{"formula": "Fe5NiO8", "sg": "R-3m", "case": "+1.5% biaxial strain in the (10-10) plane", "xc": "CHGNet 0.3.0 (machine-learned potential)", "remark": "not the ground state", "mean atomic volume [Å³ per atom]": 11.3}
{"formula": "CTiW", "sg": "Pna2₁", "xc": "PBEsol", "N(E) within ~0.4 eV of EF [states/eV per atom]": 0.450}